{"compound": "orthorhombic MgPb2SSe2", "space_group": "Imm2", "system": "uniaxial ε_[100] = +1.5%, ε⊥ = 0", "method": "PBEsol", "remark": "without LO-TO splitting", "highest zone-center phonon frequency [cm-1]": 207}
{"compound": "tetragonal AgTi2", "space_group": "I4/mmm", "system": "-2% [100] uniaxial strain", "method": "PBEsol", "volume [Å³/atom]": 16.5}
{"compound": "tetragonal CGa2Ti6", "space_group": "P4/mmm", "system": "-2% [001] uniaxial strain", "method": "PBEsol", "remark": "without LO-TO splitting", "highest zone-center phonon frequency [cm-1]": 708}
{"compound": "tetragonal AlGaK2Se4", "space_group": "I-4", "method": "PBEsol+SOC", "hole mass (harmonic mean over directions) [m_e]": 0.604}